Formula, Space group, System, Method, Relaxation volume Ω_rel of an interstitial nickel atom [Å^3], Change in total cell magnetisation on addition of one nickel atom [μB]
rutile SnO2, P42/mnm, interstitial Ni, DFT (r2SCAN), 18.3, 1.41
AlB2-type B2Zr, -, interstitial Ni, DFT (r2SCAN), 19.0, 0.00
Ti3AlC4, Pm-3m, interstitial Ni, DFT (r2SCAN), 15.4, 0.00
tetragonal CdP2, -, interstitial Ni, DFT (r2SCAN), 19.9, 0.00